With r2SCAN meta-GGA, we obtain for Al1 C1 Ti2 (P63/mmc) (MAX phase, shear system (0001)[2-1-10], all other stress components held at zero) a d(Ti–Al) of the most stretched bond at shear strain γ = 14% of 3.223 Å, a d(Ti–Al) of the most stretched bond at shear strain γ = 15.8% of 3.280 Å and a d(Ti–Al) of the most stretched bond at shear strain γ = 17.5% of 3.341 Å.
Calculations on Al1 Ti1 (P4/mmm) (L1₀, in-plane biaxial tension on (100) with ε_xx = ε_yy and σ_zz = 0, z normal to the plane) with r2SCAN meta-GGA (remark: run without spin, though a magnetic state lies lower at the highest stress) yield a d(Ti–Al) of the most stretched bond at biaxial strain ε = 9% of 3.098 Å, a d(Ti–Al) of the most stretched bond at biaxial strain ε = 10% of 3.126 Å, a d(Ti–Al) of the most stretched bond at biaxial strain ε = 10.5% of 3.140 Å, a d(Ti–Al) of the most stretched bond at biaxial strain ε = 11% of 3.154 Å and a d(Ti–Al) of the most stretched bond at biaxial strain ε = 12% of 3.183 Å.